{"compound": "c-silicon", "system": "nearest-neighbor Sn_{Si}–Hᵢ pair, defect charge of -1", "method": "r2SCAN meta-GGA", "remark": "such values missed their lab check; one k-point can split like atoms by about 0.3 eV; the frozen core may make Si's shifts 10 to 20% too large", "initial-state Si 2p binding-energy shift from the perfect crystal (one atom 0.5 Å from the defect's centre) [eV]": -0.50, "initial-state Si 2p binding-energy shift from the perfect crystal (mean over 3 atoms 2.5 Å from the defect's centre) [eV]": -0.48, "initial-state Si 2p binding-energy shift from the perfect crystal (mean over 3 atoms 3.9 Å from the defect's centre) [eV]": -0.34, "initial-state Si 2p binding-energy shift from the perfect crystal (mean over 3 atoms 4.0 Å from the defect's centre) [eV]": -0.43, "initial-state Si 2p binding-energy shift from the perfect crystal (mean over 3 atoms 4.5 Å from the defect's centre) [eV]": -0.24, "initial-state Si 2p binding-energy shift from the perfect crystal (one atom 4.6 Å from the defect's centre) [eV]": -0.26}
{"compound": "β-silicon nitride", "space_group": "P6₃/m, no. 176", "system": "Hᵢ center, defect charge of -1", "method": "r2SCAN meta-GGA", "remark": "such values missed their lab check; the frozen core may make Si's shifts 10 to 20% too large", "initial-state Si 2p binding-energy shift from the perfect crystal (mean over 2 atoms 1.6 Å from the defect's centre) [eV]": -0.89, "initial-state Si 2p binding-energy shift from the perfect crystal (one atom 2.3 Å from the defect's centre) [eV]": -0.58, "initial-state Si 2p binding-energy shift from the perfect crystal (mean over 2 atoms 2.6 Å from the defect's centre) [eV]": -0.47, "initial-state Si 2p binding-energy shift from the perfect crystal (mean over 2 atoms 3.4 Å from the defect's centre, the lower in value of 2 sorts there) [eV]": -0.52, "initial-state Si 2p binding-energy shift from the perfect crystal (one atom 3.4 Å from the defect's centre, the higher in value of 2 sorts there) [eV]": -0.36, "initial-state Si 2p binding-energy shift from the perfect crystal (one atom 3.8 Å from the defect's centre) [eV]": -0.84}